DFT results

* monoclinic ZrO2 (P21/c), N on O's site next to Si on Zr's site, charge +3, on the O site with 3 Zr at 2.05 to 2.16 Å, atom: Zr with 6 O at 2.03 to 2.23 Å and 1 N at 2.57 Å, 2.2 Å from the defect: HSE06 ΔSCF on r2SCAN geometries (remark: such values missed their lab check, which had only other elements) Zr 3d binding energy shift with respect to the pristine bulk 0.64 eV
* HZO (Pc), O interstitial, polar orthorhombic phase, Hf and Zr in alternate (001) planes, charge 0, on the O site with 2 Zr at 2.04 to 2.16 Å and 1 Hf at 2.13 Å, atom: Zr with 8 O at 2.08 to 2.36 Å, 2.2 Å from the defect: PBEsol ΔSCF on r2SCAN geometries (remark: such values missed their lab check, which had only other elements) Zr 3d binding energy shift with respect to the pristine bulk -0.06 eV